First-principles data

At the r2SCAN meta-GGA level, Zn4Be3Se3Te4 (R3m) shows an electron effective mass of 0.17 m0.

According to TPSSh, rhombohedral Pb3CdSnTe5 (R3m) has a computed direct gap E_g,dir of 1.024 eV.

At the GGA-PBEsol level, orthorhombic Rb3ReO4 (Imm2) (+2.4% uniaxial strain along [001]) (remark: doubtful) shows a min. Re–1NN distance of 1.797 Å and a largest Re–ligand distance in the first coordination shell of 1.819 Å.

According to r2SCAN meta-GGA, orthorhombic Fe2CoNi4 (Imm2) has an enthalpy of formation of -0.05 eV atom⁻¹.

According to GGA-PBEsol, hexagonal strontium nickelate (P63mc) (-2.25% biaxial strain in the (11-20) plane, other dimensions held) (remark: doubtful) has a m_h* (harmonic average over directions) of 3.351 m0.

At the DFT-LDA level, rhombohedral uranyl chloride (R-3m) (remark: doubtful) shows an electron effective mass of 5.97 m0.

At the GGA-PBEsol level, LaCu3O4 (Pm-3n) shows an enthalpy of formation of -1.45 eV atom⁻¹.

According to PBEsol+D3(BJ), orthorhombic In2Al2AsSb3 (Fmm2) (remark: doubtful: it includes the strain energy of another functional's geometry) has an enthalpy of formation of -0.05 eV atom⁻¹.

At the HSE06 hybrid DFT level, Fe2P-type Pd2Ge shows a N(E) within ~0.2 eV of E_F of 0.169 states/eV per atom.

According to rigid-ion Morse (force field), tetragonal Sr4Zr3O10 (I4/mmm) (+2% uniaxial strain along [110]) has a strain energy of 3.448 meV per atom and an axial stress under uniaxial loading (tensile positive) of 3.697 GPa.

According to optB88-vdW, tetragonal VCoGe2 (P4/nmm) has a computed bandgap of 0.00 eV.

According to revTPSS, monoclinic TiHf2NbO8 (Cm) (remark: doubtful: the average over energy may be far from the value at the Fermi level itself, and can even change the other way) has a N(E) within ~0.4 eV of E_F of 0.555 states/eV per atom.